## nickel monoaluminide [P2₁3]
PET-OMAD-S (machine-learned potential) results
lowest optical phonon at the zone centre (negative if imaginary): 159.9 cm⁻¹

## In₂PAs [I-42d]
GFN1-xTB (tight binding) results
lowest optical phonon at the zone centre (negative if imaginary): 32.18 cm⁻¹

## palladium diantimonide [Pa-3]
PET-MAD-S 1.6 (machine-learned potential) results
lowest optical phonon at the zone centre (negative if imaginary): 54.99 cm⁻¹

## Mg2ZnO3 [C2/m]
PBEsol results
lowest optical phonon at the zone centre (negative if imaginary): 134.9 cm⁻¹
mean electronic relative permittivity: 3.780
long-wavelength refractive index (mean over directions): 1.944

## lithium niobite (LiNbO₂), biaxial ε∥ = +1%, (0001) plane
PBE results
lowest optical phonon at the zone centre (negative if imaginary): 63.30 cm⁻¹
mean electronic relative permittivity: 8.779
long-wavelength refractive index (mean over directions): 2.963

## Al₆N₅P [P3m1]
PET-OMAD-S (machine-learned potential) results
lowest optical phonon at the zone centre (negative if imaginary): 88.40 cm⁻¹

## KLiSnN₂ [P-4m2], biaxial ε∥ = +1%, (100) plane
PBEsol+D3(BJ) results
lowest optical phonon at the zone centre (negative if imaginary): 92.71 cm⁻¹

## InGa₄BN₆ [P3m1]
MACE-MPA-0 (machine-learned potential) results
lowest optical phonon at the zone centre (negative if imaginary): -68.89 cm⁻¹

## Sn₂SbI [P4/mmm]
PBE results
lowest optical phonon at the zone centre (negative if imaginary): -68.66 cm⁻¹

## L12 TiCo₃
PET-OMat-S (machine-learned potential) results
lowest optical phonon at the zone centre (negative if imaginary): 190.6 cm⁻¹

## rhombohedral lanthanum aluminate [R-3c], uniaxial [11-20] strain of +0.75%
MACE-MPA-0 (machine-learned potential) results
lowest optical phonon at the zone centre (negative if imaginary): 31.71 cm⁻¹

## R8 Si [R-3], +2% biaxial strain in the (0001) plane, other dimensions held
spline MEAM (force field) results
remark: doubtful: the cells may differ in a second way, such as a distortion that only some of them made, so their differences needn't come from the stated change
lowest optical phonon at the zone centre (negative if imaginary): 113.2 cm⁻¹

## GeSi₃ [P3m1]
LDA results
lowest optical phonon at the zone centre (negative if imaginary): 82.10 cm⁻¹

## AlRhCu₂ [P4/mmm]
PBE results
lowest optical phonon at the zone centre (negative if imaginary): 156.9 cm⁻¹

## wurtzite silicon carbide, biaxial ε∥ = +0.75%, (0001) plane
LDA results
lowest optical phonon at the zone centre (negative if imaginary): 261.1 cm⁻¹

## hcp Sc [P63/mmc]
PBEsol results
lowest optical phonon at the zone centre (negative if imaginary): 135.8 cm⁻¹

## PbTiTe3 [Amm2]
MACE-MPA-0 (machine-learned potential) results
remark: doubtful: it relaxed to a cell whose proportions differ from the given one's by over 8%
lowest optical phonon at the zone centre (negative if imaginary): -41.83 cm⁻¹

## CsNaH₂O₂ [Pm]
PBE+D3 results
lowest optical phonon at the zone centre (negative if imaginary): -166.1 cm⁻¹

## In₂GaAs₃ [I-4m2], ε_biax = -2.4% in the (001) plane, all other strains zero
PET-OMat-S (machine-learned potential) results
lowest optical phonon at the zone centre (negative if imaginary): 44.45 cm⁻¹

## CaCl2-type calcium bromide [Pnnm]
PBE+D3(BJ) results
lowest optical phonon at the zone centre (negative if imaginary): 46.22 cm⁻¹
mean electronic relative permittivity: 3.267
long-wavelength refractive index (mean over directions): 1.807

## PbWSe₄ [I4₁/a]
r2SCAN+rVV10 results
lowest optical phonon at the zone centre (negative if imaginary): 21.32 cm⁻¹

## delta′-niobium nitride
PBEsol results
lowest optical phonon at the zone centre (negative if imaginary): 176.6 cm⁻¹

## NiAs-type MoN [P63/mmc], +0.5% uniaxial strain along [0001]
MACE-MPA-0 (machine-learned potential) results
lowest optical phonon at the zone centre (negative if imaginary): 57.57 cm⁻¹

## rock salt potassium fluoride, uniaxial [001] strain of -2%
r2SCAN+D3(BJ)-ATM results
lowest optical phonon at the zone centre (negative if imaginary): 193.2 cm⁻¹
mean electronic relative permittivity: 1.954
long-wavelength refractive index (mean over directions): 1.398
birefringence (extraordinary less ordinary index): 0.004
expt.: unstrained KF (Fm-3m): electronic permittivity 1.85; unstrained KF (cubic, Fm-3m): refractive index 1.352